DFT results

Compound & Space group & Method & Result \\
\hline
InMgRhTi & F-43m, no. 216 & r2SCAN shifted to the HSE06 gap & refractive index at long wavelengths 4.61; electronic permittivity 21.3; refractive index at 589 nm 5.04; onset of direct absorption at 1 per μm 1.64 eV; computed onset above band gap 0.84 eV; onset of direct absorption at 10 per μm 1.72 eV \\
C$_{34}$H$_{28}$O$_{2}$ & P-1, no. 2 & r2SCAN+rVV10 shifted to the HSE06 gap & refractive index at long wavelengths 1.80; electronic permittivity 3.23; refractive index at 589 nm 1.85; birefringence at long wavelengths 0.183; birefringence at 589 nm 0.207; Abbe number 22 \\